Calculated properties

compound; symmetry; case; method; remark; electron effective mass m* [m_e]
In3AsS3; Cm; -; MGGAC; -; 0.19
Ag2AlGaSe4; I-4; -0.8% biaxial strain in the (001) plane; DFT-PBEsol; -; 0.08
Ga5Al3Se7S; P3m1; +3% shear strain between [11-20] and [0001]; r2SCAN+D3(BJ); -; 0.28
AuS2I; C222_1; -; rev-vdW-DF2; -; 0.58
MgCd3SeTe3; Amm2; -; DFT (r2SCAN); -; 0.12
Sn3Si2GeN8; Cm; at 10 GPa; DFT (LDA); -; 0.36
vacancy-ordered double perovskite Rb2SeBr6; -; +2.4% uniaxial strain along [111]; DFT (LDA); doubtful; 0.44
CH3BrClF; Pnma; -; DFT (LDA); doubtful; 2.08
C7H8O2Te; P-1; at 4 GPa; r2SCAN+D3(BJ); -; 1.49
BYNO; Fm-3m; -; DFT (LDA); doubtful; 0.64
Ba2ScBiPb2O9; Cmmm; -; DFT (r2SCAN); -; 0.44
scheelite strontium tungstate; -; +3% uniaxial strain along [110], other dimensions held; mBJ; -; 3.78
NaLi2LaBi2; P-3m1; -; WC; doubtful: the gap is so narrow that the bands may be inverted; 0.37
CdSb2S4; R-3m; -; rSCAN; -; 0.25
C6H9N3O2; P2_1; -; HSE06+D3(BJ); -; 3.48
La2In2O4I3Br; I4mm; -; optB88-vdW; -; 0.35
Ca3SeO6; R-3; -; DFT-PBEsol; -; 0.67
wurtz-stannite MgCu2SiSe4; -; -1% uniaxial strain along [010]; DFT (r2SCAN); -; 0.17
PbGaF5; C2/c; -; DFT-PBEsol; -; 0.57
Ba3SrGe2O8; Amm2; +3% shear strain between [100] and [010]; DFT (r2SCAN); -; 0.43
CsGeSbI6; P-31c; -; DFT (r2SCAN); -; 0.64
TiSn4C5; P3m1; -; DFT (r2SCAN); -; 0.71
AgScF4; P4/mmm; -; hybrid DFT (HSE06); -; 0.63
Sb8Se5STe6; Cm; +1.5% uniaxial strain along [100]; r2SCAN+D3(BJ); -; 0.18
ZrSn2S4Se2; C2/m; -; r2SCAN+D3(BJ); -; 0.83
In3GaSe3S; R3m; +1.2% shear strain between [11-20] and [0001]; vdW-DF2; -; 0.08
CdZn5Se4Te2; P31m; -0.8% biaxial strain in the (0001) plane; DFT (LDA); -; 0.08
LiNCO; R-3; -; r2SCAN+D3(BJ); doubtful; 3.41
Ba2SrMoO6; Fm-3m; -; DFT (LDA); -; 0.73
C30H36Br2N2O4; P-1; -; HSE06+D3; doubtful; 4.05
PbCd3S4; Pm; +2.25% biaxial strain in the (001) plane, other dimensions held; hybrid DFT (HSE06); -; 0.29
Cs2Ba2AsSb; P4mm; -; DFT-PBEsol; -; 0.27